DFT results

Within r2SCAN+rVV10, the band of the skeletal bend at C bonded to O and Ru (mixed with the skeletal bend at Ru bonded to seven C and O; antisymmetric Ru-C stretch of C bonded to O and Ru; the 2nd highest in wavenumber of 3 such; one mode per cell) at the reacting site before the step O-Ru(C5H5)(CO)2* + H2O → O-Ru(OH)(CO)2* + CpH (earlier: RuCpEt(CO)2 binds at O-H and loses Et as C2H6) on α-cristobalite SiO₂(101) surface with 4.9 single silanol groups per nm² (cell area 1.6 nm²) is found to have a portion of the band attributable to the stated motion of 40 %.